compound; symmetry; system; method; remark; work function [eV]
trigonal MnNiSe2 (10-10); P-3m1; film 6.3 angstroms in thickness; r2SCAN+rVV10; -; 5.38
orthorhombic Cu3SbTe4 (110); Pmn2_1; film 11.1 angstroms in thickness; BEEF-vdW; -; 5.21
rhombohedral Ag3Cu4 (11-20); R-3m; film 6.8 angstroms in thickness; PBEsol; doubtful: the k-mesh, or the interpolation on it, may be too coarse; 4.40
Pt2Cu; -; (0001) film, about 13 Å thick; PBEsol; -; 5.79
rhombohedral FeCu2Al4 (0001); R-3m; film 19.7 angstroms in thickness; MS-B86bl; doubtful; 4.39
PdIn4; P4/nbm; (101) surface, 6.4 Å film; rMS-RPBEl; -; 3.97
trigonal V2CS2; P-3m1; two-dimensional crystal, 2-layer; LDA; -; 5.75
Rb2ZnGe; Cmcm; (010) surface, 7.8 Å film; r²SCAN; -; 1.79
tetragonal ordered Ta0.5Nb0.5Mo (110); P4/mmm; film 6.8 angstroms in thickness; HSEsol+SOC; -; 4.81
monoclinic Ni6AuZn5 (001); P2/m; film 18.7 angstroms in thickness; LDA; doubtful: the cell's symmetry or starting geometry may have kept it from a lower structure; 5.13
tetragonal TiIrCoAl (110); P4mm; film 6.4 angstroms in thickness; PBEsol; -; 4.84
tetragonal CaAuCuGe2 (100); I-4m2; film 10.6 angstroms in thickness; mBEEF; -; 4.25